First-principles data

formula & space group & theory & result \\
\hline
orthorhombic SrAg2GeO4 & I222, #23 & r2SCAN & conduction-band effective mass along a 0.27 mₑ; electron effective mass me* along the b direction 0.36 mₑ; electron mass parallel to the c-axis 0.41 mₑ \\
triclinic Gd3CuO6 & P-1, #2 & r2SCAN & electron effective mass me* (6° off the b-axis) 1.0 mₑ; electron effective mass at 6° from the a axis 4.2 mₑ; conduction-band effective mass at 4° from the normal to the (001) plane 9.6 mₑ \\
trigonal TlTaO3 & P-31c, #163 & r2SCAN+rVV10 & electron mass m* in the basal (ab) plane 0.48 mₑ; electron mass parallel to the c-axis 0.62 mₑ \\
orthorhombic Cs4Mg3H10 & Cmce, #64 & r2SCAN & electron mass parallel to the c-axis 0.54 mₑ; conduction-band effective mass along a 0.57 mₑ; electron effective mass me* along the b direction 0.72 mₑ \\
monoclinic Li4PtTiO6 & C2, #5 & r2SCAN & electron effective mass at 3° from the a axis 3.1 mₑ; electron effective mass me* along the b direction 5.1 mₑ; conduction-band effective mass at 3° from the normal to the (001) plane 7.9 mₑ \\
Na2TbPuTe4 & P2/m & r2SCAN+rVV10 & electron effective mass me* along the b direction 5.2 mₑ; electron effective mass at 5° from the a axis 12 mₑ; conduction-band effective mass at 5° from the normal to the (001) plane 19 mₑ \\
orthorhombic BaV2O6 & C222, #21 & r2SCAN & electron effective mass me* along the b direction 2.1 mₑ; conduction-band effective mass along a 4.4 mₑ; electron mass parallel to the c-axis 13 mₑ \\
triclinic Y8Cu7MgO20 & P1, #1 & r2SCAN & conduction-band effective mass along a 13 mₑ \\
tetragonal CaCu2SiSe4 & I-42m, #121 & r2SCAN & electron mass m* in the basal (ab) plane 0.21 mₑ; electron mass parallel to the c-axis 0.18 mₑ \\
CsLi2ScI6 & R-3 & r2SCAN+rVV10 & electron mass m* in the basal (ab) plane 3.6 mₑ \\
Y[B(OH)4](SO4)·2H2O & P-1 & r2SCAN+rVV10 & electron effective mass at 11° from [1−1−1] 0.56 mₑ; electron effective mass at 17° from [1−11] 0.60 mₑ; electron effective mass at 24° from [110] 0.63 mₑ \\
orthorhombic NaFeO2 & Pna21, #33 & r2SCAN+U & electron mass parallel to the c-axis 8.7 mₑ; electron effective mass me* along the b direction 21 mₑ; conduction-band effective mass along a 32 mₑ \\
rhombohedral KNaAl2H8 & R-3m, #166 & r2SCAN & electron mass m* in the basal (ab) plane 0.46 mₑ; electron mass parallel to the c-axis 1.2 mₑ \\
triclinic C16H12F3NO3 & P-1, #2 & r2SCAN+rVV10 & electron effective mass at 4° from the a axis 9.3 mₑ; effective mass of electrons (8° from the normal to the a–c plane) 29 mₑ \\
C8H16N2O2S2 & P21/c & r2SCAN+rVV10 & electron effective mass me* along the b direction 1.7 mₑ; conduction-band effective mass along a 6.9 mₑ \\
triclinic C13H18N4O3S & P-1, #2 & r2SCAN+rVV10 & electron effective mass at 11° from the a axis 2.2 mₑ; conduction-band effective mass at 11° from the normal to the (001) plane 9.9 mₑ; effective mass of electrons (6° from the normal to the a–c plane) 33 mₑ \\